Computed values

* palladium nickel tin silicide (PdNi3Sn2Si2) in #6, biaxial ε∥ = -1%, (001) plane: PBEsol cell length a 5.219 Å, lattice parameter b 3.591 Å, c-axis lattice parameter 6.382 Å, ρ 7.999 g/cm^3, avg. NN distance rNN 2.356 Å, shortest center-to-vertex distance in the Si coordination polyhedron 2.250 Å